First-principles data

Compound	System	Functional	Remark	Result
amine-functionalized monoclinic HfO2(001) (3.8 bridging NH2 per nm², 3.8 bridging OH per nm²)	band of the bend of OH bonded to two Hf (the higher in wavenumber of 2 such; 3 modes per cell) at the reacting site before the step N-H* + HfCl4 → N-HfCl3* + HCl, cell covering 1.1 square nanometres	r2SCAN+rVV10	such values missed their lab check in r2SCAN+rVV10	harmonic wavenumber of the band's lowest mode 1211 cm-1; harmonic wavenumber of the band's highest mode 1215 cm-1
low-cristobalite SiO2(101) carrying 4.9 single (Q³) SiOH groups per 100 Å²	reaction O-Si(OH)(OEt)2* + H2O → O-Si(OH)2(OEt)* + EtOH (co-reactant's ligand exchange; following O-H* + Si(OEt)4 → O-Si(OEt)3* + EtOH and then O-Si(OEt)3* + H2O → O-Si(OH)(OEt)2* + EtOH; the grafted Si is bonded to one O of the surface), calculated in a cell of 1.63 square nanometers	transition-state theory on rev-vdW-DF2//r2SCAN+rVV10	r2SCAN+rVV10 missed its lab check on barriers; a higher saddle may lie on the way	log10 of the rate constant of crossing the barrier in s⁻¹ (from the adsorbed state, 300 °C) 2.2; log10 of the rate constant of crossing the barrier in s⁻¹ (from the adsorbed state, 400 °C) 3.6